Simulation summary

4H-SiC(0001):H (1 ML H on the top Si layer) after substitution of 3.1 H nm⁻² by Br, 0.98 nm² cell
functional: HSE06//r2SCAN+rVV10
remark: on the hexagonally stacked one of this polytype's two terraces; r2SCAN+rVV10 missed its lab check on level shifts
change in vacuum level on surface modification, aligned to the potential in the slab interior: 0.40 eV

NiCp2 adsorbed on Si(111), with one H on each top Si atom, coverage 0.87 per nm², intact
functional: r2SCAN+rVV10
remark: not checked against measurements
electronic adsorption energy ΔE_ads, exothermic negative: -0.36 eV

F-terminated monoclinic HfO2(001) (7.6 bridging F/nm²), Cl atom (bonded to Hf of the surface) of reacted SiCl4 (split into Cl3Si (on Hf and O) and Cl (on Hf)), coverage 0.95 per nm²
functional: HSE06 ΔSCF on r2SCAN+rVV10 geometries
remark: not checked against measurements; one of several forms of this termination; the surface is metastable, as it has a lower form; other products may be lower
Cl 2p3/2 binding energy minus that of Cl bonded to Si in gaseous SiCl4: -3.04 eV

O2 adsorbed on an Ir(111) slab already carrying 2.5 Me-amd per nm², 1.61 nm² cell, Me-amd: N,N'-dimethylacetamidinate
functional: RPBE//rev-vdW-DF2
remark: the same calculation in rev-vdW-DF2 missed its lab check on clean surfaces; an adsorbed state may be short-lived; the clean surface's cell may differ in width
change in adsorption energy relative to the clean surface (positive = weaker binding): -0.32 eV

Ni2Al3 in P-3m1, no. 164, freestanding 1.8 nm thick membrane with (10-10) surface orientation, made, 16 atomic layers, both faces Al-terminated
functional: DFT-r2SCAN
remark: not checked against measurements
energy per atom relative to the bulk crystal at 0 K (excess atoms referenced to Al metal): 0.149 eV/atom
excess energy per unit nominal surface area at 0 K with metallic aluminum as the reference for surplus atoms: 1.59 J m⁻²

a-GaZnO (Ga:Zn = 2:1), O atom (neighbours Ga at 1.81 Å (which has 4 O), Ga at 1.87 Å (4 O), Ga at 1.95 Å (5 O); 3.78 Å from the defect) at an O vacancy holding one H (charge -1; as H on metal; the missing O was bonded to 2 Ga and 1 Zn; nearest metals Zn at 1.8 Å, Ga at 1.8 Å, Ga at 2.4 Å, Ga at 3.0 Å and Ga at 3.2 Å)
functional: DFT-r2SCAN
remark: such values missed their lab check; a learned potential made the glass; it may ionize in a larger cell; metals trap two of the electrons
¹⁷O quadrupole coupling constant (C_Q): 4.58 MHz
ηQ: 0.68

Co-site Mn at the Si-terminated CoSi2(111)–BLG coincidence interface, substituting for Co 2.4 Å from the interface plane, one solute atom per 1.10 nm², matched at 3:7 surface cells, rotated by 10.9°, graphene strained by 0.1% and 0.1%
functional: r2SCAN+rVV10
remark: not checked against measurements; an idealized interface, with no sites tried inside the graphene
impurity segregation energy with respect to a substitutional lattice site in bulk CoSi2 (negative if bound): -0.45 eV

Mo in Im-3m, no. 229, Cu randomly substituted for Mo, 12.0 per 100 lattice sites, atoms at rest, averaged over directions
functional: LDA + Kubo-Greenwood on PBEsol geometries
residual resistivity ρ0: 55.8 μΩ cm
ρ_res/c (c = defect concentration): 4.6 μΩ cm per % of sites

reaction HfI4(g) + SiHCl3(g) → Hf(SiCl3)I3(g) + HI(g)
functional: transition-state theory with Eckart tunneling on ωB97M-V//ωB97X-D3(BJ)
remark: not checked against measurements
log10 of the per-collision reaction probability at 100 °C in the high-pressure limit: -30.7
log10 of the per-collision reaction probability at 200 °C in the high-pressure limit: -25.3
log10 of the per-collision reaction probability at 300 °C in the high-pressure limit: -21.8
log10 of the per-collision reaction probability at 400 °C in the high-pressure limit: -19.3

•Si≡O3 defect near the interface of SiO2 on Si-strained Si0.75Ge0.25(110), 4.3 Å into the amorphous SiO2 from interface 2, total charge 0, reaction: Si-H + HF → Si-F + H2
functional: DFT-HSE06
remark: one path at one site in one model; not checked against measurements
forward barrier height: 1.71 eV

Ru in P63/mmc, no. 194, Cu randomly substituted for Ru, 3.1 per 100 lattice sites
functional: DFT-PBEsol
r.m.s. atomic displacement √⟨u²⟩ relative to the lattice sites: 0.01 Å
largest eigenvalue of the strain tensor relative to the volume-matched perfect crystal, in any cell, accurate to within 2 points: 0.1 %

ordered Hf0.5Zr0.5O2 in Pc, no. 7, W incorporated on the Hf sublattice paired with La incorporated on the Zr sublattice, polar orthorhombic phase, Hf and Zr in alternate (001) planes, charge 0, spin 1/2, about C1 symmetry, nucleus: Hf with 7 O at 2.04 to 2.25 Å, 3.84 Å from the atom with the most spin
functional: r2SCAN on HSE06 geometries
N↑ − N↓ in the atom's Voronoi cell: 0.004 electrons